Cu2O2Sr (space group #141), V(Sr) defect, at the chemical potential limit most favorable to the defect; r2SCAN with HSE06 band edges (remark: further charges may be stable); defect formation enthalpy with the Fermi energy at midgap: -0.39 eV
InLiMg2Se4 (space group #31), N(Se) defect, Wyckoff site 2a, (x, y, z) = (0, 0.83, 0.12), atomic chemical potentials minimizing the defect formation energy; r2SCAN+rVV10 with HSE06 band edges; defect formation enthalpy with the Fermi energy at midgap: 2.35 eV
Mg3O4Zn (space group #65), Al(Mg) defect, Wyckoff site 2a, (x, y, z) = (0, 0, 0), atomic chemical potentials minimizing the defect formation energy; r2SCAN with HSE06 band edges; defect formation enthalpy with the Fermi energy at midgap: -0.10 eV
beta-GaS, V(Ga) defect, at the chemical potential limit most favorable to the defect; r2SCAN+rVV10 with HSE06 band edges (remark: further charges may be stable); defect formation enthalpy with the Fermi energy at midgap: 2.02 eV
3R-AgO2Rh, O(i) defect, at the chemical potential limit most favorable to the defect; r2SCAN with HSE06 band edges; defect formation enthalpy with the Fermi energy at midgap: 2.96 eV
LiO5TeV (space group #19), Co(Li) defect, at the chemical potential limit most favorable to the defect; r2SCAN with HSE06 band edges (remark: further charges may be stable); defect formation enthalpy with the Fermi energy at midgap: -0.19 eV
CaH2O7P2 (space group #15), Cl(O) defect, 8f (0.19, 0.17, 0.17), growth conditions giving the lowest defect formation energy; r2SCAN with HSE06 band edges; defect formation enthalpy with the Fermi energy at midgap: 2.52 eV
zinc-blende CdSe (space group #216), Se(Cd) defect, at the chemical potential limit most favorable to the defect; r2SCAN+rVV10 with HSE06 band edges; defect formation enthalpy with the Fermi energy at midgap: 1.47 eV
SrCa2O3 (space group P-3m1), Sr on Ca's site, in the growth that favours it most; r2SCAN with HSE06 band edges; defect formation enthalpy with the Fermi energy at midgap: 0.14 eV
PdF4 (space group Fdd2), F vacancy, site 16b at 0.11 0.09 0.78, in equilibrium with the phases into which the crystal would decompose; r2SCAN with HSE06 band edges (remark: further charges may be stable); defect formation enthalpy with the Fermi energy at midgap: 0.65 eV
Cu3PSe3S (space group Cm), Se on S's site, in the growth that favours it most; r2SCAN with HSE06 band edges; defect formation enthalpy with the Fermi energy at midgap: -0.04 eV
AgGaSe4Zn2 (space group #121), Zn(Ag) defect, at the chemical potential limit most favorable to the defect; r2SCAN with HSE06 band edges; defect formation enthalpy with the Fermi energy at midgap: 0.15 eV
Se8Sn2Zr3 (space group #12), Sb(Sn) defect, at the chemical potential limit most favorable to the defect; r2SCAN+rVV10 with HSE06 band edges; defect formation enthalpy with the Fermi energy at midgap: 0.42 eV
O15Pb5TiZr4 (space group #8), H(i) defect, at the chemical potential limit most favorable to the defect; r2SCAN with HSE06 band edges; defect formation enthalpy with the Fermi energy at midgap: 0.53 eV
AlGa3O6 (space group #148), Si(Ga) defect, Wyckoff position 6c at (0, 0, 0.07), growth conditions giving the defect its lowest formation energy; r2SCAN with HSE06 band edges; defect formation enthalpy with the Fermi energy at midgap: -0.22 eV
As2GaIn (space group #122), Mg(In) defect, at the chemical potential limit most favorable to the defect; r2SCAN+rVV10 with HSE06 band edges; defect formation enthalpy with the Fermi energy at midgap: 0.40 eV
KS2Tb (space group #166), S(i) defect, at the chemical potential limit most favorable to the defect; r2SCAN+rVV10 with HSE06 band edges (remark: further charges may be stable); defect formation enthalpy with the Fermi energy at midgap: 1.48 eV
P2Pd (space group #15), S(P) defect, at the chemical potential limit most favorable to the defect; r2SCAN with HSE06 band edges (remark: further charges may be stable); defect formation enthalpy with the Fermi energy at midgap: 0.49 eV
Bi2BrO4Tb (space group #123), V(Br) defect, at the chemical potential limit most favorable to the defect; r2SCAN with HSE06 band edges; defect formation enthalpy with the Fermi energy at midgap: -0.54 eV
Cu2GaO4Sc (space group #164), Sc(Ga) defect, at the chemical potential limit most favorable to the defect; r2SCAN with HSE06 band edges; defect formation enthalpy with the Fermi energy at midgap: 0.01 eV
AgGaO4Zn2 (space group #121), Li(Zn) defect, chemical potentials set by the host's decomposition products; r2SCAN with HSE06 band edges; defect formation enthalpy with the Fermi energy at midgap: 0.60 eV
alpha-O5V2, Li(i) defect, at the chemical potential limit most favorable to the defect; r2SCAN+rVV10 with HSE06 band edges (remark: further charges may be stable); defect formation enthalpy with the Fermi energy at midgap: -0.57 eV
INTh (space group #129), I(i) defect, at the chemical potential limit most favorable to the defect; r2SCAN+rVV10 with HSE06 band edges; defect formation enthalpy with the Fermi energy at midgap: 3.94 eV
alpha-BrNTi (space group #59), V(Br) defect, chemical potentials set by the host's decomposition products; r2SCAN+rVV10 with HSE06 band edges (remark: further charges may be stable); defect formation enthalpy with the Fermi energy at midgap: 0.57 eV
MgSSeZn (space group #160), S(Se) defect, at the chemical potential limit most favorable to the defect; r2SCAN with HSE06 band edges; defect formation enthalpy with the Fermi energy at midgap: 0.12 eV
Ba3In2P4 (space group #15), C(P) defect, 8f (0.16, 0.09, 0.57), growth conditions giving the lowest defect formation energy; r2SCAN+rVV10 with HSE06 band edges; defect formation enthalpy with the Fermi energy at midgap: 2.96 eV
α-NaFeO2-type HfN2Sr (space group #166), Hf(i) defect, at the chemical potential limit most favorable to the defect; r2SCAN with HSE06 band edges (remark: further charges may be stable); defect formation enthalpy with the Fermi energy at midgap: 3.33 eV
F2O4Pb2S (space group #15), H(i) defect, at the chemical potential limit most favorable to the defect; r2SCAN with HSE06 band edges; defect formation enthalpy with the Fermi energy at midgap: 1.22 eV
epsilon-Bi2O3, H(i) defect, at the chemical potential limit most favorable to the defect; r2SCAN with HSE06 band edges; defect formation enthalpy with the Fermi energy at midgap: 0.22 eV
CdPSbSn (space group #9), O(P) defect, at the chemical potential limit most favorable to the defect; r2SCAN+rVV10 with HSE06 band edges (remark: further charges may be stable); defect formation enthalpy with the Fermi energy at midgap: 2.00 eV
beta-O2Sb (space group #15), N(O) defect, 8f (0.09, 0.09, 0.97), growth conditions giving the lowest defect formation energy; r2SCAN with HSE06 band edges; defect formation enthalpy with the Fermi energy at midgap: 2.89 eV
Rb2ScTe4Y (space group #10), Y(Rb) defect, Wyckoff site 1e at 0.5, 0.5, 0, growth conditions giving the lowest defect formation energy; r2SCAN+rVV10 with HSE06 band edges; defect formation enthalpy with the Fermi energy at midgap: 1.09 eV